Task: estimate the rev-vdW-DF2 result for Ga substituting for Ge in GeSb2Te4 [R-3m] (1 in 4).
Answer: average DOS within approximately ±0.4 eV of the Fermi level 0.452 states/eV per atom

Task: estimate the PBE+D3(BJ) result for chlorine substituting for tellurium (3-fold site) in PtPdTe2S2 [No. 6] (1-in-8 replacement).
Answer: average DOS within approximately ±0.4 eV of the Fermi level 0.350 states/eV per atom